Calculated properties

1. RbEu2I5 (P21/c): r²SCAN+rVV10 V/N 39.2 Å³/atom
2. tetragonal CeIrPtSi2 (P4/nmm, No. 129): DFT-r2SCAN magnetic moment 0.00 Bohr magnetons per atom
3. triclinic Zr2Te4O11Cl2 (P-1, No. 2): r²SCAN+rVV10 mdh* 1.1 mₑ, effective valence band density of states (300 K) 2.8e+19 per cm³, energy offset between the first and second valence bands 0.22 eV
4. PbCrSeO6 (C2): DFT-r2SCAN 4p orbital population per Se atom (occupied states) 1.4, band center ε_4p − E_VBM of occupied Se states -7.14 eV, 2p orbital population per O atom (occupied states) 4.8, band center ε_2p − E_VBM of occupied O states -3.56 eV
5. orthorhombic Sc3AgGa (Cmcm, No. 63): DFT-r2SCAN calculated energy band gap 0.00 eV
6. triclinic (H3O)Na3(UO2)2(SeO3)4·H2O (P-1, No. 2): r²SCAN+rVV10 enthalpy of formation -1.73 eV per atom
7. cubic Cs2AgRhBr6 (Fm-3m, No. 225): r²SCAN+rVV10 EFG tensor eigenvalue Vzz for Cs 0.00 ×10²¹ V/m², EFG tensor eigenvalue Vzz for Ag 0.00 ×10²¹ V/m², EFG tensor eigenvalue Vzz for Rh 0.00 ×10²¹ V/m², EFG tensor eigenvalue Vzz for Br 46.3 ×10²¹ V/m², electric field gradient asymmetry η at the bromine nucleus 0.00, absolute value of the nuclear quadrupole coupling constant of bromine 345 MHz
8. cubic CrSbS (P2_13, No. 198): DFT-r2SCAN average Bader charge of Cr 1.04 e, average Bader charge of Sb -0.02 e, average Bader charge of S -1.02 e
9. orthorhombic SrTm2S4 (Pnma, No. 62): DFT-r2SCAN Bader volume averaged over Sr sites 18.7 Å3, Bader volume averaged over Tm sites 14.4 Å3, Bader volume averaged over S sites 29.7 Å3
10. HfTi2C2 (R-3m): DFT-r2SCAN (remark: metallic, and in good metals electrons carry most of the heat) ratio of bulk modulus to shear modulus 3.24, longitudinal acoustic velocity 5.52 km s⁻¹, shear-wave speed cs 2.58 km s⁻¹, average elastic wave velocity vm 2.90 km s⁻¹, θD 366 K, minimum lattice thermal conductivity κ_min 1.1 W/(m·K)
11. La2Ir3CuSn4 (P-4m2): DFT-r2SCAN ρλ product along the least favorable axis 55.6 ×10⁻¹⁶ Ω m²
12. orthorhombic SrMg6Ni6 (Immm, No. 71): DFT-r2SCAN intensity reflection coefficient at 450 nm 51 %, intensity reflection coefficient at 550 nm 53 %, intensity reflection coefficient at 633 nm 62 %, intensity reflection coefficient at 650 nm 63 %